{"compound": "NdNbO4", "space_group": "C2/c", "method": "DFT (r2SCAN)", "formation enthalpy [eV/atom]": -3.40}
{"compound": "Zr6MgO12", "space_group": "R-3", "method": "r2SCAN+rVV10", "formation enthalpy [eV/atom]": -3.57}
{"compound": "Sn5Ca3Li6", "space_group": "Immm", "method": "DFT (r2SCAN)", "formation enthalpy [eV/atom]": -0.52}
{"compound": "Ti2ZrN", "space_group": "P63/mmc", "method": "DFT (r2SCAN)", "formation enthalpy [eV/atom]": -1.00}
{"compound": "K2MgF4", "space_group": "I4/mmm", "method": "DFT (r2SCAN)", "formation enthalpy [eV/atom]": -3.40}
{"compound": "Nb3W2Mo4", "space_group": "I4/mmm", "method": "DFT (r2SCAN)", "formation enthalpy [eV/atom]": -0.10}
{"compound": "Mn10Ge3Si3", "space_group": "Amm2", "method": "DFT (r2SCAN)", "formation enthalpy [eV/atom]": -0.27}
{"compound": "ErTl2Cl5", "space_group": "Pnma", "method": "r2SCAN+rVV10", "formation enthalpy [eV/atom]": -2.01}
{"compound": "Bi2CaTe4", "space_group": "R-3m", "method": "hybrid DFT (HSE06)", "formation enthalpy [eV/atom]": -0.69}
{"compound": "MgBa2Li3Sb4", "space_group": "P-4m2", "method": "DFT (r2SCAN)", "formation enthalpy [eV/atom]": -0.98}
{"compound": "Bi16Au12La11As", "space_group": "P1", "method": "DFT (PBEsol)", "formation enthalpy [eV/atom]": -0.75}
{"compound": "Ga16Mg8Si7CAs32", "space_group": "I-42m", "method": "r2SCANh", "formation enthalpy [eV/atom]": -0.39}